Calculated properties

compound	symmetry	case	lab value	theory	remark	result
Pd<sub>13</sub>Te<sub>2</sub>	C2/m	(131)-oriented surface	-	r2SCAN	-	workfunction 4.97 eV
HfSnTe4	Cmc21	-	-	phonons at Γ and the response to a field (r2SCAN+rVV10)	-	ε<sub>static</sub> as supplied to AMSET 16.4; effective polar phonon frequency in energy units 14 meV
LiPbP<sub>3</sub>O<sub>9</sub>	P-1	-	-	r2SCAN+rVV10	-	magnetic moment per atom 0.00 μ_B/atom
BeO	P42/mnm	-	density = 2.69 g/cm³ (beta, tetragonal); BeO (P63mc): cohesive energy = 269 kcal/mol (298 K)	r2SCAN	-	ρ 2.92 g cm⁻³; energy above the convex hull of competing phases 15 meV atom⁻¹; cohesive energy 6.28 eV atom⁻¹
Ba6CuAg	P-31c	-	-	r2SCAN	-	minimum over directions of the r2SCAN phonon-limited resistivity ρ at room temperature 113.27 μΩ·cm
LaMnSi<sub>2</sub>	Cmcm	-	-	r2SCAN	-	ρ 5.29 g cm⁻³; energy above the convex hull of competing phases -2 meV atom⁻¹; cohesive energy 4.78 eV atom⁻¹; density of states at the Fermi energy 0.38 per eV per atom
Nd2CuO4-type La<sub>2</sub>PdO<sub>4</sub>	-	-	density = 7.177 g/cm³ (powder, X-ray)	r2SCAN	-	ρ 7.11 g cm⁻³; energy above the convex hull of competing phases 40 meV atom⁻¹; density of states at the Fermi energy 0.41 per eV per atom
CdAlAsSe	R3m	temperature: 300	-	PBEsol	-	largest principal value of the PBEsol BTE lattice thermal conductivity tensor at room temperature 10.82 W/(m·K); average lattice thermal conductivity of the isotopically pure crystal at room temperature (BTE, PBEsol) 10.08 W/(m·K); four-phonon scattering fraction for heat-carrying phonons at room temperature (BTE, PBEsol) 19.9 %; Λ<sub>50</sub> (PBEsol phonon BTE, 300 K) 49.7 nm; phonon thermal conductivity in the a direction at room temperature from the BTE with PBEsol force constants 10.82 W/(m·K); lattice thermal conductivity along the b axis at room temperature from the Boltzmann transport equation with PBEsol 10.82 W/(m·K)
Pd(HF<sub>2</sub>)F<sub>4</sub>	C2/c	-	-	r2SCAN	-	compression modulus 15 GPa
Sc<sub>5</sub>NCl<sub>8</sub>	C2/m	(100)-oriented surface	-	r2SCAN	-	surface formation energy 0.12 J m-2
InSb<sub>3</sub>Te<sub>6</sub>	P2<sub>1</sub>/m	-	-	r2SCAN+rVV10	-	mean atomic volume 34.1 Å³ per atom
Cd<sub>2</sub>CP<sub>2</sub>O<sub>6</sub>Cl<sub>2</sub>·5H<sub>2</sub>O	P-1	-	-	r2SCAN+rVV10	-	ρ 3.03 g cm⁻³; energy above the convex hull of competing phases 144 meV atom⁻¹; cohesive energy 3.99 eV atom⁻¹
Co6H	P-31m	-	-	r2SCAN	-	heat of formation 0.04 eV atom⁻¹
Hf<sub>2</sub>Ta<sub>2</sub>Al<sub>3</sub>	P6/mmm	(10-13)-oriented surface	-	r2SCAN	-	surface formation energy 2.40 J m-2
Ba<sub>2</sub>CuSn<sub>3</sub>	Fmmm	(010)-oriented surface	-	r2SCAN+rVV10	-	workfunction 1.34 eV
Mg<sub>4</sub>ZnSe<sub>5</sub>	Cmc2<sub>1</sub>	temperature: 900, bands: hse06, carriers: holes, doping: 19	-	strained cells' levels (r2SCAN, without spin-orbit coupling)	-	deformation potential E<sub>def</sub> of the valence band 2.2 eV
Ba<sub>2</sub>CuO<sub>2</sub>Cl	R-3m	(10-17)-oriented surface	-	r2SCAN	-	surface formation energy 0.47 J m-2
MgZn<sub>2</sub>S<sub>3</sub>	Cmc2<sub>1</sub>	-	-	B3LYP	-	calculated E<sub>g</sub> 3.91 eV
Zn<sub>2</sub>SnSiN<sub>4</sub>	Pmn2<sub>1</sub>	-	-	r2SCAN	-	mean atomic volume 11.8 Å³ per atom
Gd<sub>3</sub>YO<sub>6</sub>	R-3	temperature: 300	-	Boltzmann equation in PET-OMat, on a structure that the potential relaxed and DFT didn't	without scattering by spins	directionally averaged lattice contribution to the thermal conductivity at room temperature (MLFF + BTE) 7.56 W/(m·K); κ<sub>ph</sub> at room temperature along the most thermally conductive direction, from the BTE using a machine learning potential (MLP) 7.74 W/(m·K); phonon thermal conductivity κ<sub>ph</sub> in the direction where it is lowest, from the Boltzmann equation with an ML potential at room temperature 7.20 W/(m·K); max/min LTC anisotropy at room temperature (MLIP-BTE) 1.08; Tr(κ<sub>L</sub>)/3 of the isotope-pure crystal at room temperature from the phonon Boltzmann equation with an ML interatomic potential 7.59 W/(m·K); lattice thermal conductivity along the a axis at room temperature from the Boltzmann transport equation with a machine learning interatomic potential 7.74 W/(m·K)
Mg2CdS3	Cc	-	-	r2SCAN+rVV10	-	magnetic moment per atom 0.00 μ_B/atom
Sr<sub>2</sub>BiRhO<sub>6</sub>	C2/m	-	-	r2SCAN	-	mean atomic volume 13.5 Å³ per atom
La<sub>4</sub>Te<sub>3</sub>S	R-3m	-	-	r2SCAN+rVV10	-	elastic shear modulus 29 GPa; E 76 GPa
Y5BS4	I4/m	-	-	LDA	-	TD-DFT reflectivity R at λ = 58.4 nm 2.58 %; TD-DFT reflectivity R at λ = 30.4 nm 1.64 %; TD-DFT optical penetration depth δ<sub>p</sub> at λ = 58.4 nm 28.2 nm; TD-DFT optical penetration depth δ<sub>p</sub> at λ = 30.4 nm 17.2 nm
Ge<sub>4</sub>TeSe<sub>3</sub>	Pmn2<sub>1</sub>	(110)-oriented surface	-	r2SCAN+rVV10	-	surface formation energy 0.34 J m-2
Mg5CdS6	C2/m	-	-	r2SCAN	-	κ<sub>ph</sub>,a (300 K, r2SCAN BTE) 4.50 W/(m·K); κ<sub>lat</sub>,b (300 K, BTE, r2SCAN) 4.31 W/(m·K); c-axis lattice thermal conductivity at room temperature from the Boltzmann transport equation with r2SCAN 4.73 W/(m·K); cutoff MFP giving half of the total lattice thermal conductivity at room temperature by the BTE with the r2SCAN meta-GGA 23.4 nm; average lattice thermal conductivity κ<sub>L</sub> at room temperature without isotope scattering (Boltzmann transport equation, r2SCAN) 4.50 W/(m·K); four-phonon scattering fraction for heat-carrying modes at room temperature from the Boltzmann transport equation with r2SCAN 12.3 %
Nd<sub>4</sub>OS<sub>4</sub>Cl<sub>2</sub>	Cmc2<sub>1</sub>	-	-	the Bethe-Salpeter equation (on r2SCAN's bands)	-	Bethe-Salpeter binding energy E<sub>b</sub> of the first singlet exciton 0.307 eV; ΔE<sub>ST</sub> 144.4 meV; f<sub>osc</sub> (first bright exciton, optimal polarization) 0.43 per nm³; total oscillator strength density of the lowest-lying bright exciton 0.14 per nm³; E(first non-dark singlet) − E(S<sub>1</sub>) 53 meV; energy separation from S<sub>1</sub> to the first bright excitonic state 53 meV
Zn4TeSe3	P-43m	-	-	an optimally tuned hybrid (PBE-based, with a spin-orbit correction)	-	calculated smallest vertical gap minus fundamental gap at the optimally tuned hybrid level 0.00 eV
YRhGa<sub>3</sub>Ge	Cmcm	(010)-oriented surface	-	r2SCAN	-	surface formation energy 1.10 J m-2
MgNbAg	P4/nmm	-	-	r2SCAN	-	heat of formation 0.13 eV atom⁻¹
Zn<sub>2</sub>GeSe<sub>4</sub>	I-42m	-	-	G0W0 with the Wannier-Mott model (from r2SCAN)	with the binding by the Wannier-Mott model	calculated optical band gap (G0W0-BSE) 2.84 eV; G0W0-BSE energy of the first direct exciton 2.84 eV
YCuW2O8	P2/c	-	-	r2SCAN+rVV10	-	elastic shear modulus 37 GPa; E 99 GPa